Computed values

- hydrogenated amorphous SiC with 42 atomic percent hydrogen (simulated as Si40C44H60), one HF molecule: transition-state theory on PBE0-D3(BJ) on r2SCAN+rVV10 geometries (remark: not checked against measurements; the glass is a bond-switching model; uncertain by an order of magnitude or more; a real film may be far more permeable) 5-cell median of log₁₀ permeability at 200 °C in the dilute limit, with permeability in mol·m/(m²·s·Pa) -23.3, 5-cell median of log₁₀ permeability at 400 °C in the dilute limit, with permeability in mol·m/(m²·s·Pa) -20.7
- hydrogen-free a-SiOC containing 9 at.% carbon (Si42C10O64 cell), one Cl2 molecule: transition-state theory on PBE0-D3(BJ) on r2SCAN+rVV10 geometries (remark: not checked against measurements; the glass is a bond-switching model; may hold only below about 10^2 Pa; for the intact gas, which may also react with the glass; may be too low, as a cell with no path isn't counted; uncertain by an order of magnitude or more; a real film may be far more permeable; in some cells the top is approximate, as no saddle converged) 4-cell median of log₁₀ permeability at 25 °C in the dilute limit, with permeability in mol·m/(m²·s·Pa) -29.5